First-principles data

[HSE06] PtMnGe(11-20) slab (P-6m2), 10.6 Å film: work function = 4.55 eV
[HSE12] Ni3Ta, (0001)-oriented slab, about 13 Å thick, with Co for the outermost Ni (remark: doubtful: the result may owe much to the strain of another method's geometry): work function = 4.82 eV
[LDA] Mg2Sc6N (Fm-3m), (111) surface, 20.9 Å film: work function = 3.28 eV
[PBEsol] YLa2Mg(100) slab (I-4m2), 4.9 Å film: work function = 2.83 eV
[PBEsol] CrW3V4(110) slab (P4/mmm), 10.7 Å film: work function = 4.86 eV
[r²SCAN+D3(BJ)-ATM] GaZn2Y(10-10) slab (P6_3/mmc), 3.7 Å film: work function = 3.36 eV
[GAM] CoHfSi2(001) slab (Cmcm), 13.6 Å film: work function = 4.36 eV
[r²SCAN+rVV10] Co5Fe4(110) slab (I4/mmm), 11.9 Å film: work function = 4.96 eV
[SCAN+rVV10] Ba2AuCu, (11-20) film, about 9 Å thick, with Hg for the outermost Au: work function = 2.72 eV
[v2-sregTM] SnMg2SrSi(100) slab (I4mm), 4.6 Å film: work function = 3.16 eV
[vdW-DF3-opt2] Pt8PdAl2 (C2/m), (001) surface, 17.8 Å film: work function = 5.22 eV
[SOGGA] TiVO4 (Imm2), (010) surface, 3.8 Å film: work function = 4.56 eV
[HSE06] Sn2HfS3Se3, neutral S vacancy (VS) (next to 1 Hf and 2 Sn) in a sheet, 27-atom cell (remark: doubtful): work function = 5.03 eV
[r2SCAN] Mo6NbTa5(001) slab (Immm), 6.8 Å film: work function = 4.73 eV
[r2SCAN] Sn3Rh2IrSc3(10-10) slab (P-62m), 19.2 Å film: work function = 4.06 eV
[HSE06] Pd5S2 (C2/c), (001) surface, 5.3 Å film: work function = 5.55 eV
[SOGGA] MoTi2Ge2(101) slab (P4/mbm), 12.3 Å film: work function = 3.98 eV
[r2SCAN] Ag5Al2 (R-3m), (0001) surface, 15.8 Å film (remark: doubtful): work function = 4.48 eV
[PBEsol] Pd3Te2(010) slab (Ibam), 16.4 Å film: work function = 4.56 eV
[MS-B86bl] Ti2CaN3(010) slab (Immm), 10.3 Å film: work function = 2.52 eV
[PBEsol] ScZr2Au6 (C2/m), (010) surface, 7.7 Å film: work function = 4.47 eV
[PBEsol] AlAg(100) slab (P4/mmm), 10.0 Å film: work function = 4.30 eV
[PBEsol] Ag2AuPt(11-20) slab (P-6m2), 4.2 Å film: work function = 4.90 eV
[PBEsol] PtAu (P4/nmm), (110) surface, 7.9 Å film: work function = 5.48 eV
[HSE06] MoNb2Zr(110) slab (P4/mmm), 9.1 Å film: work function = 4.31 eV
[rVV10] HfTiSe3Te (Pm), sheet, 2 layers (remark: doubtful): work function = 5.18 eV
[r2SCAN] GaIr2Ti8(110) slab (C2/m), 8.2 Å film: work function = 3.45 eV
[HSE06] Mo2W4Nb(010) slab (Fmm2), 8.9 Å film: work function = 4.78 eV
[PBEsol] TiZr5C6(100) slab (C2/m), 6.9 Å film: work function = 3.73 eV
[HSE06] Al5NiPdSr(010) slab (Imm2), 10.8 Å film: work function = 3.89 eV
[LDA] CsVSe3 (C2221), (110) surface, 6.5 Å film: work function = 3.82 eV
[r2SCAN] ordered Mg1.5Zn1.5Ga(110) slab (Cmcm), 7.7 Å film: work function = 3.72 eV